Calculated properties

crystal, symmetry, system, theory, remark, result
BeZn3Se4(1 0 0) surface, "I-42m, tetragonal", 11.0 Å thin film, HSEsol, -, ionization potential 6.62 eV
Hf6FeTe2, "P31m, trigonal", -, DFT-LDA, -, density of states within about 0.4 eV of the Fermi level 0.726 states/eV per atom
SrCa2O3, P-3m1, "Br substituting for O (next to 3 Ca and 3 Sr), 1 in 12", r2SCAN meta-GGA, -, lattice constant a 3.542 Å; lattice constant c 8.749 Å; mean distance from the doped site to its 6 nearest neighbours 2.743 Å; change in volume per atom 5.694 %
Ca2AlBiO6(0 1 0) surface, "P2_1/c, monoclinic", 11.1 Å thin film, HSE06 hybrid DFT, -, theoretical band gap 2.03 eV
MgRh4Se8(0 0 1) surface, "F-43m, cubic", 5.2 Å thin film, PET-MAD-S 1.6 (machine-learned potential), -, surface energy 0.39 J/m2
Cd4SeSTe2, I-4, -, N12-SX, -, electron effective mass 0.11 m_e
Ti2TaW2Mo4, C2/m, -, MACE-MPA-0 (machine-learned potential), -, shear modulus (Hill average) 92.89 GPa; Young's modulus (Hill average) 248.5 GPa; Poisson's ratio (Hill average) 0.338; longitudinal speed of sound in a polycrystal 5.680 km/s; transverse speed of sound in a polycrystal 2.812 km/s; elastic Debye temperature 371.8 K
Ba3SrSeTe3, "Amm2, orthorhombic", -, r2SCAN meta-GGA, -, volume 40.7 Å³/atom
In3Ga3As2Sb4, "P3m1, trigonal", "neutral In monovacancy (site 1 of 3), 36-atom supercell", DFT (PBEsol), doubtful, net spin moment of the cell 0.101 μB; largest spin moment on one atom 0.013 μB
Ti3WRu2(1 1 0) surface, "P4/mmm, tetragonal", 4.3 Å thin film, r2SCAN+SOC, -, density of states within about 0.2 eV of the Fermi level 0.972 states/eV per atom
Pd3Ni4Ge4, "Imm2, orthorhombic", "Sb substitutional on Ge (9-fold site), on 1 of 12 sublattice sites", r2SCAN meta-GGA, -, substitution energy 0.64 eV
VPd, -, "(001) slab, ≈12 Å thick, Pd → Ni substitution at the outermost Pd sites", vdW-DF-cx, -, work function 4.57 eV